First-principles data

OsGaCl$_6$ in R$\bar{3}$m, rhombohedral was studied in MVS (remark: not the ground state), where its net magnetization equals 0.0 μB per atom. 1T-VSe$_2$ (+4.5% shear deformation between [1$\bar{1}$00] and [11$\bar{2}$0]) was studied in r2SCAN+rVV10, where its net magnetization equals 0.4 μB per atom. Within rev-vdW-DF2+SOC, NbAl$_2$Mn$_3$ in P4/mmm, tetragonal (in the HfAl$_2$Mn$_3$ lattice) (remark: doubtful: the result may owe much to the strain of another method's geometry) is found to have a net magnetization of 1.0 μB per atom. CoRh$_3$Fe$_2$Ga$_2$ in Fmmm, orthorhombic was studied in hybrid DFT (HSE06), where its net magnetization equals 1.3 μB per atom. Within WC, MnCo4Tl2In in Pmmm is found to have a net magnetization of 0.7 μB per atom. alpha-BiFeO$_3$ ((0001) biaxial strain, ε = -2%) was studied in LAK, where its net magnetization equals 0.0 μB per atom. Experimentally, BiFeO3 (perovskite) has a saturation moment per atom of 0.01 μB (in a saturating field, 5 K, weak ferromagnetism of canted antiferromagnet, epitaxial film, SQUID magnetometry). Within WC, Ti2PdAl3 in R-3m is found to have a net magnetization of 0.3 μB per atom. RuCuBi$_2$O$_6$ in R3, rhombohedral was studied in PBEsol+SOC (remark: not the ground state; doubtful: the cell's symmetry or starting geometry may have kept it from a lower structure), where its net magnetization equals 0.1 μB per atom.